Computed values

With DFT (PBEsol), we obtain for Te replacing P in ordered InP0.5Sb0.5 (P3m1, #156) (1 in 9) a density of states within about 0.4 eV of the Fermi energy of 0.175 states/eV per atom.

With r2SCAN meta-GGA, we obtain for a neutral Zr vacancy (17-fold site) in Ge3OZr5 (P63/mcm, #193) (36-atom cell) a density of states within about 0.4 eV of the Fermi energy of 0.405 states/eV per atom.

Calculations on Ga12S4Se5Te (P2/m, #10) with DFT (PBEsol) yield a density of states within about 0.4 eV of the Fermi energy of 0.323 states/eV per atom and a ΔE_mix vs. R-3m Ga6Se3S2 and R-3m Ga6Te3S2 of 3.366 meV/atom.

With r2SCAN+rVV10, we obtain for Ir2PdSn4 (R-3m) a density of states within about 0.4 eV of the Fermi energy of 0.394 states/eV per atom.